compound	symmetry	method	result
CdRb2SnTe4	I-42m	r2SCAN+rVV10	volume 35.9 Å³ per atom
CsGa4Si8Sn2Zr14	Immm	a learned potential, on a structure that the potential relaxed and DFT didn't	volume of the MLFF-optimized structure without DFT optimization 19.84 Å³ per atom; ΔEf with both energy and relaxation from an ML potential instead of DFT -0.787 eV atom⁻¹; MLIP energy above competing phases (MLIP-relaxed structure, no DFT relaxation) 50 meV/atom